Computed values

compound	space group	case	theory	CBM depth below vacuum [eV]
(010) IrInBa4O8 surface	Cmmm	outermost layer O, subsurface Ba2O, from the bulk band edges	DFT-HSE06	1.90
ZrOS	P213	(111) surface, ending in 3 O over Zr, from the bulk band edges	DFT-r2SCAN	3.49
(100) barium nickel fluoride surface	Cmc21	outermost layer BaNiF4, subsurface BaNiF4, from the bulk band edges	r2SCAN+U	1.20
(10-1) double perovskite OsYSr2O6 surface	-	outermost layer O, subsurface O and O, from the bulk band edges	DFT-HSE06	3.14